Computed values

Within r2SCAN+rVV10, polar orthorhombic (Pca21) ZrO2 with Ba on 6.25% of the cation sites and compensating vacancies on 3.12% of the O sites ((111) film at -2% biaxial strain, one quasi-random Zr30Ba2O62 cell, uniform polarization reversal through the tetragonal structure) (remark: not checked against measurements; the tetragonal structure is distorted; the reversed state isn't stable) is found to have a barrier to reach the tetragonal phase of 24.4 meV per formula unit.